Calculated properties

Task: estimate the r2SCAN meta-GGA result for Ga$_9$Cu$_2$Ba$_3$ [Immm].
Answer: ħω_p 3.26 eV, root mean square (RMS) electron velocity on the Fermi surface 5.12 ×10⁵ m/s, ρλ 26.5 ×10⁻¹⁶ Ω m², lowest plasma frequency ω$_p$ 2.87 eV, maximum plasma frequency 3.91 eV and ρλ product along the best axis 19.6 ×10⁻¹⁶ Ω m²

Q: What does r2SCAN meta-GGA give for NiAsP [P2$_1$3]?
A: The EFG tensor eigenvalue V$_{zz}$ for Ni is -2.80 ×10²¹ V/m², the EFG asymmetry parameter η at the Ni site is 0.00, the abs(C$_Q$) for Ni is 11.0 MHz, the maximum nickel nuclear quadrupole resonance (NQR) frequency is 5.48 MHz, the EFG tensor eigenvalue V$_{zz}$ for As is 5.34 ×10²¹ V/m² and the EFG asymmetry parameter η at the As site is 0.00.